Crystal	System	Method	Remark	Electron affinity [eV]
As4 S3 Se3	2D sheet, +1% biaxial strain in its plane	HSE06@PBE	doubtful	4.27
In1 S1	2D sheet, on the lattice of InSe	HSEsol	-	4.64
In2 S3	2D sheet	PBE	-	5.75
Mo1 Se2	2D sheet	LDA	-	3.94
Mo1 S1 Te1	2D sheet	PBEsol	doubtful	3.36
Bi5 Sb1 Se1 Te8	2D sheet, +1.5% uniaxial strain along a shortest lattice vector	PBEsol	-	4.63
MnCl2	sheet, on the lattice of MgCl2	HSE06	-	3.28
Cl1 Cr1 O1	2D sheet	PBE+U	-	5.26
Ge2 S5 Sb1 Sc1	2D sheet, -2% biaxial strain in its plane	TPSS	doubtful	5.60
As2 Hf1 I2 Zr1	2D sheet	LDA	-	4.00
Ga1 S1	2D sheet, +4.8% biaxial strain in its plane	r2SCAN	-	4.39
Br2 Zr1	2D sheet, on the lattice of ZrI2	r2SCAN	-	4.05
MoS2	sheet, +1.6% uniaxial strain in its plane, at right angles to a shortest lattice vector	PBE	-	4.39
Cd1 S1	2D sheet	HSE06@PBE	-	4.12
Sc2BiSbSe4Te2	sheet, +2% biaxial strain in its plane	PBEsol	doubtful	3.65
S3 Sb2	2D sheet	PBE	-	5.20